Relaxed structures from a DFT study of a C vacancy near the interface of SiO2 on 4H-SiC(1-100)

They can include metastable forms and reference structures, such as a clean host or a free molecule. Learned potentials proposed many of the starting structures, and made any amorphous part.

A periodic cell (C159H8O138Si224, charge +1, net moment 1 μB), relaxed in HSE06:
529
Lattice="12.3112 10.0772 0 -12.3112 10.0772 0 -0.1149 0.7693 25.09" pbc="T T T"
Si 4.507 5.301 0.142
C 4.604 7.211 0.145
Si -4.687 5.177 0.198
C -4.544 7.084 0.213
C 7.763 7.084 0.187
C -7.698 7.207 0.17
C 1.491 7.192 0.246
H -9.268 10.035 0.189
H 3.034 10.041 0.183
Si -4.697 15.258 0.156
Si 4.526 15.368 0.187
Si 1.475 5.301 0.322
Si 1.478 15.379 0.33
C 1.492 17.268 0.253
Si -1.563 5.156 0.369
C -1.57 7.05 0.382
Si -1.568 15.233 0.372
C -1.571 17.121 0.373
Si 6.163 7.8 1.029
C -6.253 14.67 1.001
Si 3.029 2.795 1.122
C -3.159 4.549 1.143
Si -9.251 7.769 1.142
Si -6.139 7.782 1.071
Si 3.057 7.775 1.13
Si 6.097 12.78 1.149
Si 3.027 12.872 1.131
C -3.185 14.624 1.137
C 6.074 14.665 1.064
Si -3.124 2.704 1.24
Si -0.014 2.655 1.169
C -0.009 4.543 1.187
C 3.04 4.689 1.182
Si -3.098 7.766 1.218
Si -0.028 7.767 1.194
Si 9.208 7.771 1.191
C -9.262 9.638 1.213
C -0.076 9.647 1.212
C 3.043 9.641 1.206
C -6.133 9.676 1.19
C -3.124 9.672 1.212
C 6.168 9.674 1.161
C 9.192 9.66 1.193
Si -0.016 12.732 1.175
Si -6.217 12.79 1.16
C -0.022 14.619 1.191
C 3.031 14.764 1.198
Si -0.03 17.845 1.191
C -0.074 19.721 1.208
Si -3.124 12.783 1.26
C 1.536 2.094 2.035
Si -7.715 10.289 2.036
Si 4.593 10.292 2.026
C -7.756 12.19 2.012
C 1.529 12.172 2.041
C 4.551 12.188 2.011
C -1.565 2.085 2.081
Si -10.808 10.278 2.051
Si -4.644 10.285 2.129
Si -1.585 10.268 2.114
Si 1.501 10.279 2.053
Si 7.664 10.276 2.096
Si 10.725 10.269 2.105
C -4.678 12.231 2.139
C -1.569 12.165 2.092
C 7.634 12.17 2.077
Si 6.105 5.291 2.757
C 6.142 7.157 2.832
Si -6.201 5.223 2.883
Si -3.127 5.215 2.926
Si 3.068 5.263 2.94
C -6.159 7.124 2.866
C 3.06 7.146 2.918
Si -3.176 15.327 2.878
C 3.054 17.222 2.929
Si -0.017 5.204 2.955
C -3.1 7.112 2.963
C -0.019 7.104 2.951
Si -0.052 15.286 2.955
Si 3.038 15.335 2.958
C -3.116 17.194 2.95
C -0.032 17.182 2.951
Si -1.564 2.706 3.84
Si 1.523 2.71 3.817
C -4.665 4.598 3.808
C -1.574 4.593 3.822
C 1.537 4.6 3.842
C 4.656 4.61 3.792
Si -4.644 7.732 3.825
Si -1.557 7.729 3.847
Si 7.655 7.744 3.806
Si -7.705 7.754 3.793
Si 1.517 7.75 3.829
Si 4.597 7.77 3.783
C -10.808 9.639 3.828
C -7.711 9.648 3.815
C 1.503 9.639 3.829
C 4.596 9.651 3.807
Si -7.729 12.794 3.797
Si -1.566 12.779 3.849
Si 1.513 12.788 3.823
Si 4.571 12.792 3.802
Si 7.654 12.787 3.835
C -1.651 14.669 3.825
C 1.491 14.678 3.85
C 4.581 14.683 3.812
Si -1.561 17.812 3.847
Si 1.514 17.828 3.832
C -4.637 9.628 3.871
C -1.569 9.62 3.866
C 7.668 9.624 3.853
C 10.735 9.62 3.859
Si -4.633 12.735 3.938
Si -0.028 0.186 4.726
C -0.022 2.083 4.709
Si -9.259 10.265 4.705
Si -6.185 10.253 4.726
Si -0.026 10.262 4.731
Si 3.049 10.268 4.703
Si 6.125 10.268 4.711
Si 9.204 10.26 4.737
C -9.254 12.166 4.699
C -6.203 12.165 4.717
C -0.029 12.164 4.717
C 3.044 12.163 4.702
C 6.113 12.16 4.692
C 9.204 12.156 4.718
Si -3.095 10.237 4.756
C -3.082 12.14 4.757
Si -4.65 5.225 5.591
Si -1.569 5.223 5.601
Si 1.516 5.226 5.617
Si 4.604 5.232 5.575
C -7.711 7.125 5.577
C -4.641 7.118 5.598
C -1.56 7.114 5.616
C 1.517 7.12 5.609
C 4.603 7.122 5.563
C 7.672 7.057 5.56
Si -1.572 15.301 5.609
Si 1.506 15.304 5.624
Si 4.59 15.305 5.588
C -1.562 17.186 5.612
C 1.512 17.198 5.612
Si -4.617 15.229 5.662
Si -0.032 2.705 6.483
C -3.103 4.593 6.482
C -0.035 4.594 6.495
C 3.069 4.596 6.485
Si -6.176 7.741 6.481
Si -3.099 7.735 6.5
Si -0.026 7.739 6.507
Si 3.061 7.741 6.482
Si 6.135 7.726 6.465
C -9.263 9.631 6.48
C -6.178 9.631 6.491
C -3.092 9.625 6.519
C -0.025 9.628 6.501
C 3.051 9.629 6.477
C 6.14 9.616 6.474
C 9.209 9.616 6.499
Si -9.265 12.782 6.473
Si -6.191 12.766 6.488
Si -3.083 12.762 6.53
Si -0.029 12.781 6.493
Si 3.046 12.781 6.474
Si 6.127 12.78 6.46
Si 9.211 12.781 6.492
C -3.076 14.65 6.519
C -6.19 14.65 6.467
C -0.043 14.67 6.499
C 3.053 14.673 6.496
C 6.122 14.668 6.465
Si -3.099 17.803 6.487
Si -0.027 17.819 6.508
Si 3.06 17.818 6.487
C -0.03 19.705 6.497
C -7.726 12.147 7.335
C 4.592 12.149 7.322
C 7.666 12.151 7.348
C -1.56 2.082 7.39
C 1.5 2.079 7.353
Si -10.804 10.261 7.376
Si -7.725 10.254 7.363
Si -4.636 10.255 7.383
Si -1.55 10.256 7.409
Si 1.512 10.26 7.378
Si 4.594 10.252 7.352
Si 7.673 10.257 7.369
Si 10.751 10.259 7.395
C -4.643 12.15 7.363
C -1.547 12.154 7.413
C 1.502 12.154 7.358
C -6.165 7.114 8.246
C 6.149 7.11 8.236
Si -6.182 15.3 8.246
Si 6.124 15.298 8.234
Si -3.099 5.223 8.263
Si -0.046 5.222 8.28
Si 3.06 5.221 8.277
C -3.098 7.116 8.271
C -0.034 7.115 8.287
C 3.067 7.114 8.265
Si -3.093 15.303 8.293
Si -0.048 15.301 8.287
Si 3.055 15.298 8.283
C -3.1 17.191 8.264
C -0.037 17.193 8.288
C 3.063 17.192 8.27
Si 1.489 2.694 9.124
C -4.653 4.591 9.091
C 1.495 4.585 9.141
Si -7.688 7.727 9.145
Si 4.625 7.729 9.138
Si 7.677 7.746 9.149
C -7.714 9.611 9.123
C -4.627 9.628 9.148
C 4.601 9.611 9.115
C 7.683 9.629 9.138
Si -7.719 12.776 9.086
Si -4.645 12.778 9.134
Si 1.491 12.771 9.128
Si 4.596 12.778 9.076
Si 7.666 12.781 9.117
C -4.651 14.666 9.101
C 1.491 14.662 9.147
Si -1.557 2.709 9.181
C -1.58 4.601 9.206
C 4.612 4.589 9.163
Si -4.634 7.743 9.155
Si -1.577 7.742 9.188
Si 1.517 7.739 9.152
C -10.809 9.627 9.152
C -1.549 9.631 9.181
C 1.505 9.626 9.153
C 10.758 9.634 9.171
Si -1.551 12.784 9.2
C -1.576 14.677 9.223
C 4.61 14.667 9.163
Si -1.578 17.823 9.185
Si 1.515 17.817 9.154
C -9.259 12.119 9.908
C 3.057 12.119 9.906
C 6.112 12.143 9.949
Si -9.251 10.222 10.008
Si 3.065 10.223 10.005
Si -6.181 10.259 9.994
Si -3.09 10.269 10.05
Si 6.131 10.262 9.987
Si 9.219 10.272 10.041
C -6.201 12.142 9.957
C -3.111 12.153 10.023
C 9.198 12.154 10.012
C -0.012 2.094 10.1
Si -0.017 10.265 10.088
C -0.007 12.169 10.111
Si -0.021 20.345 10.083
Si -4.661 5.23 10.839
Si -4.662 15.309 10.849
Si 1.484 5.231 10.911
C -7.643 7.109 10.926
C -4.629 7.129 10.934
C 1.521 7.122 10.925
C 4.67 7.11 10.921
C 7.682 7.131 10.929
Si 1.483 15.309 10.916
C 1.519 17.2 10.928
Si 4.65 5.217 10.978
Si -1.592 5.252 11.015
C -1.599 7.146 10.991
Si -1.591 15.332 11.029
Si 4.65 15.293 10.976
C -1.6 17.225 10.989
Si -9.276 12.772 11.605
Si 3.039 12.773 11.604
C 3.035 4.583 11.732
C 6.141 9.676 11.75
Si -6.243 12.749 11.71
Si 6.07 12.75 11.703
C 3.035 14.661 11.734
C -3.19 4.56 11.775
Si 3.113 7.692 11.766
Si -6.134 7.801 11.829
Si -0.028 7.757 11.805
Si 6.178 7.804 11.824
C -9.235 9.564 11.787
C 3.079 9.565 11.784
C -6.171 9.675 11.757
C -3.087 9.692 11.835
C 9.223 9.695 11.828
Si -3.099 12.76 11.796
Si 9.211 12.76 11.784
C -6.104 14.622 11.849
C -3.191 14.639 11.785
C 6.209 14.622 11.845
Si -0.029 17.836 11.806
Si 3.112 17.769 11.769
Si -0.011 2.749 11.918
C -0.043 4.644 11.918
Si -3.136 7.815 11.872
C -0.015 9.621 11.881
Si -0.008 12.825 11.926
C -0.042 14.722 11.927
Si -3.137 17.897 11.868
C -0.017 19.7 11.878
C 1.615 2.048 12.646
Si -7.719 10.276 12.644
Si 4.595 10.277 12.64
C 1.619 12.125 12.648
C -7.797 12.166 12.581
C -4.706 12.196 12.63
C 4.518 12.166 12.579
C 7.606 12.197 12.623
C -1.574 2.085 12.703
Si -10.74 10.219 12.685
Si 1.575 10.219 12.684
Si -4.661 10.329 12.665
Si 7.65 10.332 12.659
C -1.572 12.161 12.711
Si -1.545 10.288 12.79
Si 10.764 10.291 12.786
O -3.615 4.939 13.126
O -3.62 15.017 13.136
O 3.285 6.919 13.215
O 3.283 16.997 13.219
O -0.073 7.096 13.302
O -0.075 17.174 13.303
Si 2.987 5.331 13.437
O 6.386 7.504 13.449
Si 2.99 15.408 13.439
O -5.924 7.503 13.455
O -3.341 7.564 13.5
Si -5.16 14.519 13.515
Si 7.157 14.52 13.509
O -3.343 17.644 13.496
Si 0.08 5.503 13.608
Si 0.084 15.581 13.614
H -1.643 2.476 13.727
H -1.638 12.549 13.736
O 2.122 2.524 13.925
O 2.127 12.601 13.925
O -5 12.908 13.867
O 7.317 12.908 13.86
H -7.68 9.825 14.049
H 4.636 9.825 14.045
Si -8.55 12.854 14.115
Si 3.766 12.854 14.114
O 1.562 5.245 14.177
O -10.578 9.713 14.213
O -4.701 9.725 14.178
O 1.737 9.712 14.212
O 7.609 9.727 14.172
O 1.567 15.323 14.183
O 3.998 4.4 14.308
Si -4.653 8.099 14.329
Si 7.656 8.102 14.325
O 4.004 14.478 14.308
O -1.486 9.83 14.361
O 10.823 9.833 14.357
O -5.673 5.116 14.844
O -0.924 5.088 14.798
O -5.686 15.195 14.845
O -0.917 15.164 14.805
O -8.115 12.164 15.48
O 4.197 12.164 15.481
O 2.796 7.745 15.741
Si 1.768 9.005 15.661
O 2.791 17.821 15.746
Si 1.764 19.081 15.662
O -4.652 7.829 15.921
O 7.654 7.832 15.917
Si -1.12 9.421 15.891
Si -1.124 19.498 15.887
O 0.242 8.536 15.956
O 0.237 18.613 15.954
O -1.29 3.1 16.446
Si -0.973 4.684 16.364
O -7.234 6.413 16.445
Si -0.966 14.764 16.372
Si -6.205 15.241 16.372
Si 6.109 15.242 16.367
O 5.078 6.414 16.457
O -1.288 13.182 16.46
O -2.351 8.686 16.602
O -2.356 18.764 16.597
O -10.02 10.102 16.742
O 2.294 10.104 16.739
Si -8.319 7.53 16.828
Si 3.99 7.531 16.83
O -0.795 10.706 16.792
O 11.512 10.703 16.792
Si -8.11 12.918 16.914
Si 4.205 12.919 16.913
O 5.491 13.868 16.948
O -6.826 13.869 16.954
O 2.955 3.852 17.098
O 0.453 4.93 17.128
O -2.181 5.45 17.093
O -7.681 9.027 17.082
O 4.63 9.027 17.088
O 2.962 13.933 17.104
O 0.459 15.008 17.137
O -2.174 15.538 17.091
O -4.883 5.277 17.241
Si -3.801 8.359 17.234
Si 8.505 8.362 17.23
O -4.877 15.347 17.233
Si -0.618 2.042 17.466
Si -0.609 12.118 17.471
O 0.929 2.429 17.716
Si -8.712 10.152 17.709
Si 3.599 10.154 17.71
O 0.939 12.506 17.714
Si 1.531 3.928 17.833
Si 1.538 14.005 17.841
O -8.121 11.648 17.921
O 4.193 11.649 17.921
Si -3.515 5.538 18.002
O -4.529 9.642 17.962
O 7.78 9.646 17.959
Si -3.511 15.617 17.995
O 3.256 7.114 18.218
O 3.272 17.187 18.221
O -3.636 7.146 18.33
O -3.642 17.224 18.324
O -1.287 2.152 18.923
O -1.27 12.221 18.933
O -3.444 4.378 19.149
O -3.433 14.451 19.136
O -9.111 9.604 19.181
O 3.192 9.608 19.18
O 1.801 4.343 19.369
O 1.806 14.413 19.379
Si -4.302 10.215 19.497
Si 8.009 10.22 19.493
Si -8.973 8.029 19.555
Si 3.33 8.032 19.551
O -2.734 9.803 19.642
O 9.577 9.803 19.635
O -4.431 11.876 19.773
O 7.876 11.878 19.778
O -7.505 7.784 20.17
O 4.805 7.788 20.152
Si -3.762 13.338 20.299
Si 8.542 13.342 20.312
O -0.619 8.188 20.363
O -0.616 18.262 20.362
Si -1.046 2.183 20.522
O 2.078 7.639 20.465
O -5.311 9.332 20.467
O 6.999 9.336 20.463
Si -1.038 12.258 20.533
O 2.08 17.714 20.46
Si -1.642 19.475 20.748
Si -1.647 9.396 20.76
Si 1.192 4.357 20.862
Si 1.201 14.432 20.874
O 0.177 3.111 21.006
O 11.524 10.746 21.045
O 0.186 13.184 21.022
O -2.422 2.808 21.089
O 0.394 5.762 21.052
Si 0.611 7.368 21.069
Si -6.208 8.09 21.076
Si 6.099 8.092 21.06
O -0.792 10.744 21.063
O -2.417 12.89 21.086
O 0.398 15.837 21.057
Si 0.615 17.444 21.069
O 6.928 6.705 21.24
O -5.385 6.701 21.264
O -4.536 14.279 21.414
O 7.774 14.278 21.437
O 2.412 4.152 21.944
O -2.632 8.987 21.967
O 9.686 8.994 21.959
O 2.424 14.24 21.956
Si -4.513 15.742 22.137
Si -4.519 5.662 22.171
O -3.074 16.518 22.343
O -3.08 6.439 22.37
O -6.818 8.386 22.539
O 5.482 8.373 22.524
O 0.628 7.907 22.581
O 0.636 17.984 22.581
Si -2.938 7.901 23.085
O -9.373 8.99 23.144
O 2.927 9.003 23.13
Si -2.932 17.977 23.066
Si 2.722 4.516 23.486
Si 2.732 14.599 23.502
Si -7.835 8.951 23.631
Si 4.467 8.96 23.607
O 4.062 5.444 23.732
O -5.002 5.482 23.725
Si 1.399 8.807 23.652
O -11.548 10.309 23.704
O 0.752 10.313 23.704
O 4.966 10.519 23.747
O -4.994 15.557 23.692
Si 1.408 18.88 23.656
O -7.347 10.516 23.779
O 4.077 15.514 23.771
O 1.44 5.42 23.921
O -4.306 8.252 23.935
O 8.009 8.253 23.912
O -4.665 10.98 23.886
O -1.829 10.964 23.926
O 7.647 10.992 23.876
O 10.492 10.952 23.916
O 1.444 15.501 23.928
H -1.623 5.513 24.048
O -1.666 8.126 24.07
H -1.669 15.566 24.056
O -1.663 18.187 24.059
Si -0.33 1.044 24.58
O 2.866 3.278 24.569
Si -0.337 11.124 24.586
Si -6.132 11.206 24.582
Si 6.171 11.219 24.56
Si -3.25 11.293 24.632
Si 9.069 11.296 24.615
O 2.854 13.354 24.578
O -0.091 2.659 24.783
O -0.104 12.741 24.789
O -6.318 12.816 24.784
O 5.96 12.823 24.758
O 9.083 12.914 24.831
O -3.262 12.912 24.857
